DFT results

ωB97M-V//r²SCAN+rVV10 gives the reaction Al* + 3 F* + 2 NH3(g) → Al vacancy + AlF3(NH3)2(g) at a top Al atom (originally bonded to 3 F and 3 O) on fluorinated α-Al$_{2}$O$_{3}$(0001) with 10.2 F/nm² (1.37 nm² cell of a rebuilt version of the surface) (remark: not checked against measurements; the starting site has a lower form; the surface has many rebuilt forms, and lower ones may exist) an overall reaction energy per atom removed of 1.87 eV.
HSE06-D3(BJ)//r²SCAN+rVV10 predicts that the reaction La* + 3 F* + 2 PMe3(g) → La vacancy + LaF3(PMe3)2(g) at a top La atom (originally bonded to 9 F) on LaF$_{3}$(0001) (surface area of 1.33 nm² per cell) (remark: not checked against measurements) has an overall reaction energy per atom removed of 4.22 eV.
rev-vdW-DF2//r²SCAN+rVV10 predicts that the reaction Sn* + 4 F* + 2 Sn(acac)2(g) → Sn vacancy + SnF2(acac)2(g) + 2 SnF(acac)(g) at a top Sn atom (originally bonded to 5 O and 1 F) on fluorinated rutile SnO$_{2}$(110) slab with 9.3 surface F per nm² (surface area of 1.29 nm² per cell) (remark: r2SCAN+rVV10 missed its lab check on which materials etch; sensitive to the slab's thickness) has an overall reaction energy per atom removed of 3.41 eV.
HSE06-D3(BJ)//r²SCAN+rVV10 predicts that the etch reaction ZrF4(s) + Hacac(g) → ZrF3(acac)(g) + HF(g) of bulk crystalline ZrF$_{4}$ (space group C2/c) (remark: only r2SCAN+rVV10 has a lab check's verdict) has an overall reaction energy per atom removed of 2.06 eV.
r²SCAN+rVV10 predicts that the etch reaction ZnF2(s) + TMEDA(g) → ZnF2(TMEDA)(g) (TMEDA = tetramethylethylenediamine) of bulk crystalline ZnF$_{2}$ (space group P42/mnm) has an overall reaction energy per atom removed of 0.91 eV.
ωB97M-V//r²SCAN+rVV10 gives the reaction Zr* + 4 F* + 2 Hacac(g) → ZrF2(acac)2(g) + 2 HF(g) at the added Zr atom (originally bonded to 6 F) on β-ZrF4(100) with one added ZrF4 unit (1.54 nm² cell) (remark: r2SCAN+rVV10 missed its lab check on which materials etch) an overall reaction energy per atom removed of 1.44 eV.
rev-vdW-DF2//r²SCAN+rVV10 gives the reaction Ga* + 3 F* + 2 HBr(g) → Ga vacancy + GaFBr2(g) + 2 HF(g) at a top Ga atom (originally bonded to 3 F and 2 O) on (010) surface of fluorinated β-Ga$_{2}$O$_{3}$, 11.6 F atoms/nm² (surface area of 1.37 nm² per cell) (remark: r2SCAN+rVV10 missed its lab check on which materials etch; the surface is metastable, as it has a lower form) an overall reaction energy per atom removed of 2.92 eV.
rev-vdW-DF2//r²SCAN+rVV10 gives the reaction Y* + 3 F* + HCOOH(g) → Y vacancy + YF2(HCOO)(g) + HF(g) at a top Y atom (originally bonded to 8 F) on YF$_{3}$(010) (surface area of 1.66 nm² per cell) (remark: r2SCAN+rVV10 missed its lab check on which materials etch) an overall reaction energy per atom removed of 5.25 eV.
rev-vdW-DF2//r²SCAN+rVV10 predicts that the etch reaction GaF3(s) + HI(g) → GaF2I(g) + HF(g) of bulk crystalline GaF$_{3}$ (space group R-3c) (remark: only r2SCAN+rVV10 has a lab check's verdict) has an overall reaction energy per atom removed of 1.58 eV.
r²SCAN+rVV10 predicts that the etch reaction 1/2 In2O3(s) + 3 HCl(g) + TMEDA(g) → InCl3(TMEDA)(g) + 1.5 H2O(g) (TMEDA = tetramethylethylenediamine) of bulk crystalline In$_{2}$O$_{3}$ (space group Ia-3) (remark: the last uptake includes an O atom's return to its site) has an overall reaction energy per atom removed of -2.09 eV.
ωB97M-V//r²SCAN+rVV10 predicts that the reaction Hf* + 4 F* + CF3COOH(g) → Hf vacancy + HfF3(CF3COO)(g) + HF(g) at a top Hf atom (originally bonded to 6 F) on HfF$_{4}$(100) (surface area of 1.52 nm² per cell) (remark: r2SCAN+rVV10 missed its lab check on which materials etch) has an overall reaction energy per atom removed of 3.91 eV.
RPBE//r²SCAN+rVV10 gives the etch reaction MnCl2(s) + CH4(g) → MnCl(CH3)(g) + HCl(g) of bulk crystalline MnCl$_{2}$ (space group R-3m) (remark: only r2SCAN+rVV10 has a lab check's verdict) an overall reaction energy per atom removed of 2.87 eV.
HSE06-D3(BJ)//r²SCAN+rVV10 predicts that the reaction Y* + 3 HCl(g) + 2 CO(g) → Y vacancy holding 3 H + YCl3(CO)2(g) at a top Y atom (originally bonded to 5 O) on Y$_{2}$O$_{3}$ (bixbyite), (111) surface, no adsorbates (surface area of 1.94 nm² per cell) (remark: not checked against measurements) has an overall reaction energy per atom removed of -1.35 eV.
RPBE//r²SCAN+rVV10 gives the reaction Sn* + 4 F* + 2 Ga(NMe2)3(g) → Sn vacancy + SnF2(NMe2)2(g) + 2 GaF(NMe2)2(g) at a top Sn atom (originally bonded to 6 F) on SnF4(001) (1.65 nm² cell) (remark: r2SCAN+rVV10 missed its lab check on which materials etch) an overall reaction energy per atom removed of 0.67 eV.
rev-vdW-DF2//r²SCAN+rVV10 predicts that the reaction Cu* + 2 HCl(g) + N2H4(g) → CuCl2(N2H4)(g) + H2(g) at the added Cu atom (originally bonded to 3 Cu) on Cu(111) surface with an adatom (surface area of 1.37 nm² per cell) (remark: not checked against measurements) has an overall reaction energy per atom removed of -0.73 eV.
ωB97M-V//r²SCAN+rVV10 predicts that the reaction Ca* + 2 F* + HBr(g) → Ca vacancy + CaFBr(g) + HF(g) at a top Ca atom (originally bonded to 7 F) on CaF$_{2}$(111) (surface area of 1.52 nm² per cell) (remark: r2SCAN+rVV10 missed its lab check on which materials etch) has an overall reaction energy per atom removed of 6.23 eV.
HSE06-D3(BJ)//r²SCAN+rVV10 predicts that the reaction Zn* + 2 F* + 2 CH3CN(g) → Zn vacancy + ZnF2(CH3CN)2(g) at a top Zn atom (originally bonded to 4 F and 1 O) on fluorinated wurtzite ZnO(10-10), with 11.9 F per nm² (1.34 nm² cell) (remark: not checked against measurements; the surface is metastable, as it has a lower form) has an overall reaction energy per atom removed of 1.51 eV.
ωB97M-V//r²SCAN+rVV10 predicts that the reaction Hf* + 4 F* + HCOOH(g) → Hf vacancy + HfF3(HCOO)(g) + HF(g) at a top Hf atom (originally bonded to 5 F and 1 O) on amorphous HfO$_{2}$ (6.7 F nm⁻²) (surface area of 1.19 nm² per cell) (remark: r2SCAN+rVV10 missed its lab check on which materials etch; one patch of a glass that a learned potential made; the surface is metastable, as it has a lower form) has an overall reaction energy per atom removed of 4.65 eV.
RPBE//r²SCAN+rVV10 predicts that the etch reaction CuI(s) + 2 CO(g) → CuI(CO)2(g) of bulk crystalline CuI (space group F-43m) (remark: only r2SCAN+rVV10 has a lab check's verdict) has an overall reaction energy per atom removed of -0.65 eV.
r²SCAN+rVV10 predicts that the reaction Co* + 2 Cl* + H2(g) → Co vacancy + CoHCl(g) + HCl(g) at a top Co atom (originally bonded to 5 Cl) on CoCl$_{2}$(10$\bar{1}$4) (surface area of 1.49 nm² per cell) (remark: this method missed its lab check on which materials etch; a structure isn't fully relaxed) has an overall reaction energy per atom removed of 4.56 eV.
HSE06-D3(BJ)//r²SCAN+rVV10 predicts that the reaction Zr* + 4 F* + Zn(C2H5)2(g) → Zr vacancy + ZrF3(C2H5)(g) + ZnF(C2H5)(g) at a top Zr atom (originally bonded to already come out onto the surface, 6.4 Å from its site, and has 6 F) on fluorinated monoclinic ZrO$_{2}$($\bar{1}$11) surface at a F coverage of 18.0 nm⁻² (1.33 nm² cell of a rebuilt version of the surface) (remark: r2SCAN+rVV10 missed its lab check on which materials etch; the surface has many rebuilt forms, and lower ones may exist; the surface is metastable, as it has a lower form) has an overall reaction energy per atom removed of 3.57 eV.
HSE06-D3(BJ)//r²SCAN+rVV10 gives the reaction Ti* + 4 Hhfac(g) → Ti vacancy holding 4 H + Ti(hfac)4(g) at a top Ti atom (originally bonded to 5 O) on clean TiO$_{2}$(110) (rutile) (surface area of 1.15 nm² per cell) (remark: r2SCAN+rVV10 missed its lab check on which materials etch; sensitive to the slab's thickness) an overall reaction energy per atom removed of -1.09 eV.
rev-vdW-DF2//r²SCAN+rVV10 predicts that the etch reaction Co(s) + HCOOH(g) → Co(HCOO)(g) + 0.5 H2(g) of bulk Co crystal (space group P63/mmc) (remark: only r2SCAN+rVV10 has a lab check's verdict) has an overall reaction energy per atom removed of 3.91 eV.
r²SCAN+rVV10 predicts that the reaction Ni* + 2 Cl* + 2 THF(g) → Ni vacancy + NiCl2(THF)2(g) at a top Ni atom (originally bonded to 5 Cl) on NiCl$_{2}$(10$\bar{1}$4) (surface area of 1.44 nm² per cell) (remark: not checked against measurements) has an overall reaction energy per atom removed of 1.40 eV.
ωB97M-V//r²SCAN+rVV10 predicts that the reaction Al* + 3 F* + HCl(g) → Al vacancy + AlF2Cl(g) + HF(g) at a top Al atom (originally bonded to 5 F) on fivefold-coordinated site on the α-AlF$_{3}$ (01$\bar{1}$2) surface (surface area of 1.92 nm² per cell) (remark: r2SCAN+rVV10 missed its lab check on which materials etch) has an overall reaction energy per atom removed of 5.67 eV.
ωB97M-V//r²SCAN+rVV10 gives the reaction Mg* + 2 Cl* + 2 H2(g) → Mg vacancy + MgH2(g) + 2 HCl(g) at a top Mg atom (originally bonded to 5 Cl) on MgCl$_{2}$(10$\bar{1}$4) (surface area of 1.56 nm² per cell) (remark: r2SCAN+rVV10 missed its lab check on which materials etch) an overall reaction energy per atom removed of 7.08 eV.
HSE06-D3(BJ)//r²SCAN+rVV10 gives the reaction Zr* + 4 F* + 2 SiH4(g) → Zr vacancy + ZrH2F2(g) + 2 SiH3F(g) at a top Zr atom (originally bonded to already come out onto the surface, 6.4 Å from its site, and has 6 F) on fluorinated monoclinic ZrO$_{2}$($\bar{1}$11) surface at a F coverage of 18.0 nm⁻² (1.33 nm² cell of a rebuilt version of the surface) (remark: r2SCAN+rVV10 missed its lab check on which materials etch; the surface has many rebuilt forms, and lower ones may exist; the surface is metastable, as it has a lower form) an overall reaction energy per atom removed of 4.72 eV.
RPBE//r²SCAN+rVV10 predicts that the reaction Cu* + 2 Cl* + 2 Hhfac(g) → Cu vacancy + Cu(hfac)2(g) + 2 HCl(g) at a top Cu atom (originally bonded to 4 Cl) on CuCl$_{2}$(001) (surface area of 1.67 nm² per cell) (remark: r2SCAN+rVV10 missed its lab check on which materials etch; a lower magnetic state may exist; its electronic state is in doubt) has an overall reaction energy per atom removed of 1.26 eV.
RPBE//r²SCAN+rVV10 gives the reaction In* + 3 F* + 2 SiH4(g) → In vacancy + InH2F(g) + 2 SiH3F(g) at a top In atom (originally bonded to 6 F) on InF$_{3}$(01$\bar{1}$2) (surface area of 1.17 nm² per cell) (remark: r2SCAN+rVV10 missed its lab check on which materials etch) an overall reaction energy per atom removed of 1.85 eV.
RPBE//r²SCAN+rVV10 gives the reaction Hf* + 4 F* + 4 CH4(g) → Hf vacancy + Hf(CH3)4(g) + 4 HF(g) at a top Hf atom (originally bonded to 6 F) on a-HfOF$_{2}$ (surface area of 1.39 nm² per cell) (remark: r2SCAN+rVV10 missed its lab check on which materials etch; one site of one small amorphous model) an overall reaction energy per atom removed of 10.32 eV.